Calculated properties

A vacancy–Sc defect pair (VN–ScGa) in GaN (charge-state-specific ground-state geometry) was studied in r²SCAN (remark: the spin is unsure; one charge would lose its carrier to a band; not checked against measurements), where its (0/-) thermodynamic transition level above the valence band edge equals 2.50 eV, its dε(0/-1)/dP, referenced to the VBM equals 6 meV/GPa and its pressure coefficient of the energy separation from the (0/-1) level up to the CBM equals 30 meV/GPa.